First-principles data

Within GGA-PBEsol, CuCNSe (space group P63mc) is found to have a static dielectric constant κ of 5.8.
Within GGA-PBEsol, K<sub>2</sub>Li<sub>4</sub>AsSb (space group Pmm2, orthorhombic) (remark: doubtful) is found to have a static dielectric constant κ of 11.7.
BaSrBi<sub>2</sub>O<sub>2</sub>S<sub>3</sub> (space group Cm, monoclinic) was studied in GGA-PBEsol, where its static dielectric constant κ equals 39.6.
KAlS<sub>2</sub> (space group C2/c, monoclinic) was studied in r²SCAN, where its static dielectric constant κ equals 7.5.
Within r²SCAN+D3(BJ), NaN3 (space group I4/mcm) is found to have a static dielectric constant κ of 6.7. When NaN3 (R-3m) is measured, the static permittivity is 6.4.
SrBeSbH (space group P3m1, trigonal) was studied in r²SCAN, where its static dielectric constant κ equals 13.2.
Within GGA-PBEsol, Ba<sub>4</sub>As<sub>2</sub>HBr (space group R-3m, rhombohedral) (under biaxial strain of +1.5% in the (0001) plane) (remark: doubtful) is found to have a static dielectric constant κ of 19.6.
K<sub>2</sub>In<sub>2</sub>SiGe<sub>3</sub>O<sub>12</sub> (space group P1, triclinic) was studied in GGA-PBEsol, where its static dielectric constant κ equals 8.3.
BaSr3Mg2As2P2 (space group Cm) was studied in r²SCAN, where its static dielectric constant κ equals 14.5.
Within r²SCAN, Zr<sub>2</sub>SiGeO<sub>8</sub> (space group I-4m2, tetragonal) (under biaxial strain of +1% in the (110) plane) is found to have a static dielectric constant κ of 14.4.
Within GGA-PBEsol, LiGaSeS (space group I2<sub>1</sub>2<sub>1</sub>2<sub>1</sub>, orthorhombic) (under biaxial strain of +1.5% in the (001) plane) is found to have a static dielectric constant κ of 8.4.
Within GGA-PBEsol, Al<sub>6</sub>As<sub>5</sub>N (space group P31m, trigonal) (remark: doubtful) is found to have a static dielectric constant κ of 12.7.
Li2H4O2BrI (space group Pmm2) (-0.5% uniaxial strain along [001]) was studied in DFT-LDA, where its static dielectric constant κ equals 11.6.
Within GGA-PBEsol, BaMg2O3 (space group P-3m1) is found to have a static dielectric constant κ of 27.3.
Within r²SCAN, bromellite (BeO) (-1% uniaxial deformation along [1-100]) is found to have a static dielectric constant κ of 6.9. As measured, unstrained BeO (P63mc) has a static permittivity of 6.5 (ceramic, at 1 MHz).
Na<sub>2</sub>Sc<sub>2</sub>S<sub>3</sub>Te (space group C2, monoclinic) was studied in r²SCAN (remark: doubtful: it relaxed to a cell whose proportions differ from the given one's by over 8%), where its static dielectric constant κ equals 8.2.